DFT results

Crystal	Functional	Log10 of the forward rate constant in s⁻¹ (200 °C)	Log10 of the forward rate constant in s⁻¹ (300 °C)	Log10 of the forward rate constant in s⁻¹ (400 °C)	Log10 of the backward rate constant in s⁻¹ (300 °C, per site at unit coverages)
surface reaction CH$_{3}$C(C)CHC(CH)CH$_{3}$_ads → CH$_{3}$C(CH)CHC(C)CH$_{2}$_ads + H_ads on single-crystal Ru(10-15)	harmonic transition-state theory on RPBE//rev-vdW-DF2	12.2	12.3	12.4	6.8